DFT results

[r2SCAN+rVV10] CaHfBi₂ intermetallic [R3̄m]: ⟨q_Bader⟩(Ca) = 1.38 e, ⟨q_Bader⟩(Hf) = 1.57 e, ⟨q_Bader⟩(Bi) = -1.48 e
[r2SCAN] Mg₂RhIn₂ intermetallic [I4₁/amd]: ⟨q_Bader⟩(Mg) = 1.45 e, ⟨q_Bader⟩(Rh) = -1.81 e, ⟨q_Bader⟩(In) = -0.55 e
[r2SCAN] CaHfNi₂Al₄ intermetallic [Amm2]: ⟨q_Bader⟩(Ca) = 1.28 e, ⟨q_Bader⟩(Hf) = 1.36 e, ⟨q_Bader⟩(Ni) = -3.11 e, ⟨q_Bader⟩(Al) = 0.89 e
[r2SCAN] Ce1 Cl1 N1 [P4/nmm]: ⟨q_Bader⟩(Ce) = 2.11 e, ⟨q_Bader⟩(N) = -1.37 e, ⟨q_Bader⟩(Cl) = -0.74 e